Q: What does ωB97M-V/SMD//B3LYP-D4 give for the second saddle point along the reaction path for Ta–O bond rupture by HF in water-solvated TaO(OH)2-OTaO(OH)2 (cluster model for Ta2O5) (2 further explicit waters, etchant at 1 mol/L, a path on which the metal first binds the new group; at this point: Ta-O breaks) (remark: the vibrations don't confirm a saddle)?
A: The WBI of the Ta–O bond to the leaving group is 0.04, the net atomic charge of the tantalum centre from intrinsic atomic orbitals is 2.09 e and the intrinsic atomic orbital (IAO) charge of the departing oxygen is -0.80 e.